{"compound": "PbSiO4", "space_group": "Pmn21", "method": "PBEsol", "density ρ [g/cm³]": 7.675, "mean nearest-neighbor separation [Å]": 1.892, "a-axis length [Å]": 3.024, "b-axis lattice constant [Å]": 9.589, "c [Å]": 4.467, "avg. NN distance at the Pb site (6 neighbors) [Å]": 2.144}
{"compound": "Ba3SnTi2O9", "space_group": "Cmmm", "method": "rigid-ion Morse (force field)", "lowest optical phonon frequency at Γ (imaginary shown as negative) [cm⁻¹]": 94.23}
{"compound": "Ba5Bi3", "space_group": "P63/mcm", "system": "uniaxial strain ε = +1% along [1-100]", "method": "PBEsol", "V/N [Å3/atom]": 43.7}
{"compound": "β-NiZn", "space_group": "Pm-3m", "system": "uniaxial strain ε = -3.6% along [001]", "method": "r2SCAN", "calculated VBM–CBM gap [eV]": 0.00}
{"compound": "molybdenum mononitride", "space_group": "P-6m2", "system": "fixed NbN cell", "method": "LDA+SOC", "electronic DOS in a window of about ±0.2 eV centered on the Fermi energy [states/eV per atom]": 0.628, "⟨vF⟩ [10⁵ m/s]": 5.417}
{"compound": "SnHfS4", "space_group": "Cmmm", "method": "r2SCAN", "electronic DOS in a window of about ±0.2 eV centered on the Fermi energy [states/eV per atom]": 0.031}
{"compound": "CrMoC2", "space_group": "P4/mmm", "method": "PBEsol", "electronic DOS in a window of about ±0.2 eV centered on the Fermi energy [states/eV per atom]": 0.627, "⟨vF⟩ [10⁵ m/s]": 3.338, "spin polarization near the Fermi level [%]": 27.69, "VRH shear modulus G [GPa]": 166.5, "Young's modulus E in the Hill approximation [GPa]": 423.8, "c11 [GPa]": 525.1}
{"compound": "KLaRu2O6", "space_group": "Amm2", "system": "+3% biaxial strain in the (001) plane", "method": "rev-vdW-DF2", "V/N [Å3/atom]": 12.8}
{"compound": "La3Ti2AlO9", "space_group": "P-3m1", "method": "PBE", "heat of formation [eV per atom]": -3.21}
{"compound": "GaY2As3", "space_group": "Cmcm", "system": "6 GPa", "method": "AM05", "V/N [Å3/atom]": 24.9}
{"compound": "YHf2V", "space_group": "Pmm2", "method": "LDA (VWN)", "net spin moment [μB/atom]": 0.28}
{"compound": "ZnSnO2", "space_group": "P4mm", "method": "PBE+D3(BJ)", "V/N [Å3/atom]": 16.8}